r2SCAN predicts that an O atom (bonded to 3 In; 3.10 Å from the defect) at interstitial H (charge -1; as a hydroxyl; nearest metals In at 2.6 Å, In at 2.7 Å, In at 2.8 Å, In at 2.9 Å and In at 2.9 Å) in a-In-Zn-O (cation ratio In:Zn = 5:1) (remark: not checked against measurements; a learned potential made the glass; it may ionize in a larger cell; metals trap two of the electrons, and in HSE06 such forms are almost never as stable as charge +1; includes a lasting rearrangement of the glass; without the cell's charged background, about 0.2 eV higher per unit of positive charge; with the core hole its sign may differ) has a ΔE_B(O 1s, initial state) with respect to the pristine-film O average of 0.18 eV and an initial-state O 1s core-level shift (CLS) from the same atom's binding energy in the pristine structure of -0.18 eV.
r2SCAN-D4//ωB97X-D3(BJ) predicts that the reaction Pd(OH)(g) + e⁻ → Pd⁺(g) + OH⁻(g) + e⁻ (remark: not checked against measurements) has a thermodynamic threshold (T = 0 K) of 9.32 eV.
HSE06 gives nickel incorporated on the gallium sublattice in beta-Ga2O3 (C2/m, No. 12) (charge -1, spin 1, on the Ga site with 6 O at a mean 2.00 Å, about Cs symmetry, nucleus: Ni with 6 O at 2.01 to 2.14 Å, part of the defect and with the most spin) (remark: not checked against measurements) a C_Q(⁶¹Ni) of -8.27 MHz and a quadrupolar asymmetry parameter η_Q of 0.42.
TASK predicts that Ga on In's site near the interface of amorphous HfO2 on amorphous In2O3 (3.1 Å into the amorphous In2O3 from interface 1) (remark: one site in one model; the glass itself may hold the carrier; the same calculation in HSE06 missed its lab check) has a +2/0 CTL referenced to the VBM of amorphous In2O3 of 0.87 eV.
r2SCAN+rVV10 predicts that Nb grown pseudomorphically on Mo(110) (1 ML film) has a work function Φ of 4.72 eV, a shortest distance between the first layer and substrate Mo atoms of 2.76 Å, a net Bader charge per atom of the first layer of 0.11 e, an absolute Hirshfeld spin moment per atom of the top layer of 0.00 Bohr magnetons and a d-band center of the top layer relative to the Fermi level of 0.80 eV.
harmonic transition-state theory on optB88-vdW//rev-vdW-DF2 predicts that the reaction CHNH* → HCN* + H* on Si/Ti-terminated C54-TiSi2(131) (axes a < b < c) (remark: the same calculation in rev-vdW-DF2 missed its lab check on barriers; the surface itself rearranges) has a log10 k_b (s⁻¹ per site, unit coverages) at 300 °C of 5.7.
rev-vdW-DF2 gives the reaction 2 NiCp2(g) + 1/2 Si2Cl6(g) + 7/2 H2(g) → Ni2Si(s) + 4 CpH(g) + 3 HCl(g) (remark: this method missed its lab check, putting depositions too far uphill) a ZPE-uncorrected reaction energy (electronic energies only) of -1.28 eV, a free energy of reaction, ΔG_r, at 200 °C and a partial pressure of 1 bar for each gas of -1.99 eV, a free energy of reaction, ΔG_r, at 300 °C and a partial pressure of 1 bar for each gas of -2.19 eV and a free energy of reaction, ΔG_r, at 400 °C and a partial pressure of 1 bar for each gas of -2.37 eV.
rev-vdW-DF2 predicts that SiF4 adsorbed on TiN(111) terminated by a NH monolayer that continues the N sublattice (adsorbed as the whole molecule, 1.08 per square nanometre) (remark: not checked against measurements; an idealized termination) has an E_ad (negative values indicate attraction to the surface) of -0.19 eV.
BEEF-vdW on rev-vdW-DF2 geometries gives an ordered monolayer of the phosphonic acid C12H24F3O3P (R-PO(OH)2 → RPO3H* + ½ H2, R = 12,12,12-trifluorododecyl) on clean Cu(111) (grafting density 4.55 molecules/nm², 1 per simulation cell) (remark: this kind of calculation missed its lab check; such changes were mostly too negative) a work function shift relative to the uncoated surface of 0.08 eV.
PBEsol + Boltzmann transport with a constant mean free path predicts that SnIrZr (P-62c, No. 190) (at the r2SCAN equilibrium geometry) (remark: the same calculation in r2SCAN missed its lab check; so anisotropic that a polycrystal's value can lie far from the mean) has a 1/(e·abs(mean R_H)) at 295 K of 0.571 ×10²² cm⁻³ and a carrier Hall mobility normalised to a mean free path of 1 nm at 295 K of 3.00 cm²/(V s).
DD-r2SCAN predicts that interstitial fluorine diffusion in MgO (path: the lowest for long-range travel, charge +1) (remark: not checked against measurements) has a lowest principal value of the elastic dipole difference, saddle point minus orientation-averaged ground state (positive = expansive) of -6.9 eV, an intermediate principal component of the activation elastic dipole, saddle point minus orientation-averaged ground state (positive if it expands the crystal) of 2.5 eV and a highest principal value of the activation elastic dipole tensor (saddle point minus orientation-averaged ground state, positive for expansion) of 9.5 eV.
HSE06 on r2SCAN+rVV10 geometries gives B1-phase AlN with In occupying 25% of cation sites (fully relaxed, single Al36In12N48 SQS) (remark: the same calculation in r2SCAN+rVV10 missed its lab check) a ΔE vs. wurtzite (B4) of 482.3 meV per formula unit.
r2SCAN+rVV10 predicts that the reaction NH2* + H2O2 → OOH* + NH3 (surface group's replacement) on amorphous Si2N2O with 1.7 NH2, 3.4 OH and 3.4 NH per nm² (1.18 nm² surface cell) (remark: its edge-sharing tetrahedra may be unusually reactive; one patch of a glass that a learned potential made) has a zero-point correction to ΔE_rxn, from the separated reactants to the separated products of -0.02 eV.
r2SCAN with semicore states predicts that a Zn atom (bonded to 4 O at 1.92 to 2.06 Å) in a-InGaZnO (In:Ga:Zn = 1:3:2) (quenched, defect-free, sample ID 4) (remark: such values missed their lab check; a learned potential made the glass) has a C_Q (e²qQ/h) of ⁶⁷Zn of 11.4 MHz.
ωB97M-V/SMD//B3LYP-D4 predicts that the second intermediate in the aqueous cleavage of the Ge-H bond of Ge(SiH3)(OH)2-H (a cluster model of SiGe) by F⁻ (3 further explicit waters, etchant at 1 mol/L, associative path; at this point: with the bond broken and a new group on the center) has a charge of the central Ge in Knizia's intrinsic atomic orbital scheme of 1.33 e, a q_IAO(leaving H) of -0.54 e and a WBI(Ge–F, new bond) of 0.54.
r2SCAN predicts that Br on O's site in α-Al2O3 (R-3c) (net spin 0 μB at charge +5 and 1 μB at charge +4) (remark: it has rearranged away from the named sites; one charge is never the lowest (negative U); an unsure charge correction; such values missed their lab check) has a reorganization energy in charge state +5, from the optimized geometry of charge state +4 of 1.72 eV, a mean number of phonons emitted (Huang–Rhys factor) on relaxing in charge state +5 from the charge +4 geometry of 36, an effective phonon frequency ħΩ for charge state +5 in the +5/+4 configuration coordinate diagram of 41 meV, a reorganization energy in charge state +4, from the optimized geometry of charge state +5 of 2.09 eV, a mean number of phonons emitted (Huang–Rhys factor) on relaxing in charge state +4 from the charge +5 geometry of 56 and an effective phonon frequency ħΩ for charge state +4 in the +5/+4 configuration coordinate diagram of 32 meV.
r2SCAN+rVV10 gives a free-standing (101) film of 5 cation layers cut from tetragonal (P42/nmc) Hf0.5Zr0.5O2 (indexed on a 3.6 × 3.6 × 5.2 Å cell, Hf and Zr in alternate planes, with 6 H2O taken up on each face per 45 Å² cell) (remark: not checked against measurements) an E − E_ref (ref.: bulk monoclinic P21/c with isolated H2O at 0 K) of -148.8 meV per cation and a ΔE_bulk of the parent phase relative to the m-phase (P21/c) of 94.9 meV per cation.
r2SCAN-D4/SMD//B3LYP-D4 gives Sn–O bond cleavage in Sn(OH)2F-OSn(OH)3 (a cluster model of SnO2) by OH⁻ in aqueous solution (3 additional explicit water molecules, 1 M etchant, hydrolysis) (remark: this method missed its lab check; the metal has fewer neighbors than in many solids, so may react far more easily than its film; the metal may hold too few waters; ωB97M-V's barriers on metals are below measured ones; forms with a further bridge, which can be much lower, were left out) a largest free energy barrier at 25 °C measured from the reactants or any preceding minimum of 44.3 kJ/mol and a common logarithm of the transition-state theory (TST) rate per bond per second in 1 molar etchant at 25 °C of 5.0.
optB86b-vdW predicts that a parallel bilayer of ZrS2 on H-MoTe2 in AbA AbC stacking (bottom-up stacking notation, uppercase anions, strained into a commensurate 1×1 cell) (remark: not checked against measurements; rough, as the gap is nearly or fully closed; sensitive to the choice of valence shells) has an energy difference ΔE with respect to the AbA BcA stacking order of 87.06 meV per unit cell and a vertical separation between the closest atomic planes of neighboring layers of 3.700 Å.
RPBE on rescaled rev-vdW-DF2 geometries gives substitutional Ga at the Mo site 3.1 Å below the Si-terminated (112) surface of tetragonal MoSi2 (remark: the same calculation in rev-vdW-DF2 missed its lab check on pure metals) a substitution energy of Ga for Mo (Ga referenced to gas-phase GaH3 minus 3/2 H2, Mo to solid Mo) of 2.02 eV and a segregation energy relative to the equivalent site 5.0 Å below the surface (negative if this site is favored) of -0.47 eV.
r2SCAN+rVV10 gives initially clean m-HfO2(001) after O → 2 Br exchange at 0.9 O/nm² (rearranged structure) (1.05 nm² surface cell) (remark: from a provisional projection) a mean ICOHP of the intact Hf–O back bonds before modification, for surface Hf bonded to 1 Br of the added atoms of -5.12 eV and a post-modification mean ICOHP of surviving back bonds to O at surface Hf bonded to 1 added Br of -5.29 eV.
ωB97M-V//PBE0-D3(BJ) predicts that the gas-phase reaction AlH3 + NH3 → AlH2(NH2) + H2 (remark: not checked against measurements; the barrier from the reactants' complex may be much higher) has an enthalpy of activation at 298 K (one step, relative to separated reactants) of 3.8 kJ/mol, a ΔG‡ (298 K, 1 bar), one step, relative to separated reactants of 43 kJ/mol, a ΔG‡ (500 K, 1 bar), one step, relative to separated reactants of 71 kJ/mol and a ΔG‡ (700 K, 1 bar), one step, relative to separated reactants of 97 kJ/mol.
optB88-vdW//rev-vdW-DF2 predicts that Hhfac adsorbed on Ir(211) (Hhfac: hexafluoroacetylacetone (enol)) (remark: the same calculation in rev-vdW-DF2 missed its lab check) has an adsorption energy, with more negative values meaning stronger binding of -2.45 eV and a formation energy w.r.t. H2O(g) + CH4(g) + HF(g) + H2(g) of 7.09 eV.
HSE06 + Boltzmann transport with a constant mean free path gives Al2Ga2Ca (I4/mmm, No. 139) (at the r2SCAN equilibrium geometry) (remark: the same calculation in r2SCAN missed its lab check; the mean Hall coefficient's sign depends on the scattering that is assumed; so anisotropic that a polycrystal's value can lie far from the mean) an ordinary Hall coefficient R_0 at 295 K in a weak field parallel to a (negative for electron-like carriers) of 1.67 ×10⁻¹⁰ m³/C, a low-field ordinary Hall coeff. (295 K, B ∥ c, n-type negative) of -2.99 ×10⁻¹⁰ m³/C and an ordinary Hall effect (OHE) coefficient averaged over orientations at 295 K (weak field, negative for electrons) of 0.115 ×10⁻¹⁰ m³/C.